First-principles data

cobalt silicide (Co3Si7) [Im-3m], Ge incorporated on the Si sublattice (Ge_Si) (4-fold site), 1-in-28 replacement by r2SCAN => lattice constant a 7.923 Å, mean distance from the doped site to its 4 nearest neighbours 2.372 Å, change in volume per atom 0.519 %
dizirconium silicide [I4/mcm], Na incorporated on the Si sublattice (Na_Si), 6.25% Na-doped by r2SCAN => lattice constant a 6.636 Å, lattice constant c 5.340 Å, mean distance from the doped site to its 10 nearest neighbours 2.891 Å, change in volume per atom 1.032 %
TiTaC [R3m], Nb substituting for Ta (site 1 of 2), 1 in 8 by r2SCAN => lattice constant a 6.113 Å, lattice constant c 15.00 Å, mean distance from the doped site to its 3 nearest neighbours 2.213 Å, change in volume per atom 0.160 %
intermetallic Mg5Ni [P-62m], Pt incorporated on the Ni sublattice (Pt_Ni), 1-in-6 replacement by r2SCAN => lattice constant a 5.245 Å, lattice constant c 4.767 Å, mean distance from the doped site to its 12 nearest neighbours 2.958 Å, change in volume per atom -0.043 %
Ti3Al [I4/mmm] by r2SCAN => lattice constant a 3.959 Å, lattice constant c 8.492 Å, density 4.257 g/cm³, mean distance to the nearest neighbour 2.799 Å, shortest distance between two atoms 2.799 Å; vs experiment: Ti3Al (α2 (DO19), P63/mmc): density 4.15 g/cm³
Fe6Co4PdNi [P4mm], Mn substituting for Co (next to 5 Co and 8 Fe), 25% Mn by PBEsol => lattice constant a 2.710 Å, lattice constant c 18.47 Å, mean distance from the doped site to its 13 nearest neighbours 2.534 Å, change in volume per atom -0.616 %
cobalt aluminum germanide (CoAlGe) [P4/nmm] by r2SCAN => lattice constant a 3.924 Å, lattice constant c 5.482 Å, density 6.239 g/cm³, mean distance to the nearest neighbour 2.450 Å, shortest distance between two atoms 2.441 Å
CsCo2P2 [I4/mmm] by PBEsol => lattice constant a 3.642 Å, lattice constant c 14.28 Å, density 5.483 g/cm³, mean distance to the nearest neighbour 2.442 Å, shortest distance between two atoms 2.176 Å
intermetallic TaW2Mo3 [P4/mmm] by r2SCAN => lattice constant a 3.175 Å, lattice constant c 9.553 Å
Hf2Pt2Se5Te3 [Pm] by r2SCAN+D3(BJ) => lattice constant a 6.294 Å, lattice constant b 3.807 Å, lattice constant c 12.57 Å
SnSb4Se7 [P-3m1], As incorporated on the Se sublattice (As_Se) (site 4 of 4), 1-in-28 replacement by r2SCAN+rVV10 => lattice constant a 4.053 Å, lattice constant c 22.60 Å, mean distance from the doped site to its 6 nearest neighbours 2.899 Å, change in volume per atom -0.819 %
Ti3AgCu4 [Pmm2] by r2SCAN => lattice constant a 2.644 Å, lattice constant b 8.988 Å, lattice constant c 4.746 Å